DFT results

formula & symmetry & system & functional & remark & result \\
\hline
BiPt$_2$Y$_2$ & #127 & neutral antisite Y on the Pt sublattice, 30-atom host supercell, chemical potentials taken from the elemental phases & r2SCAN & doubtful & formation energy 2.8 eV \\
tetragonal Na2MnSnSe4 & P-4 & neutral Cu in an interstitial position (Cu_{i}), simulation box of 32 atoms & r²SCAN+rVV10 & - & calculated largest E$_g$ near the Fermi energy 0.421 eV; calculated HOMO-LUMO gap 0.000 eV \\
ordered Zr$_{0.75}$Ti$_{0.25}$Te$_2$ & #12 & neutral missing Te atom (site 1 of 4), 24-site supercell & r²SCAN+SOC & - & electronic density of states near the Fermi level (within about 0.4 eV) 0.474 states/eV per atom \\
In$_7$PAs$_4$Sb$_2$ & #160 & neutral missing As atom (site 3 of 4), 42-atom host supercell, chemical potentials taken from the elemental phases & PBEsol & doubtful: it relaxed to a cell whose proportions differ from the given one's by over 8% & formation energy 1.9 eV \\
MoNi5 & P-62m & (10-10) surface, 3.8 Å film & r²SCAN+rVV10 & - & surface formation energy 3.1 J m-2 \\
Au$_2$YSi$_2$ & #139 & Ge on the Si site, 1 of 10 replaced & HSE12 & - & electronic density of states near the Fermi level (within about 0.4 eV) 0.189 states/eV per atom \\
Cu$_3$Ni$_3$S$_8$ & #166 & Au on the Cu site (6-fold site), 1 of 6 replaced & HSEsol & - & electronic density of states near the Fermi level (within about 0.4 eV) 0.465 states/eV per atom \\
(010) Cd$_2$MgO$_3$ surface & #9 & 10.4 Å slab & LDA & - & IP 5.8 eV \\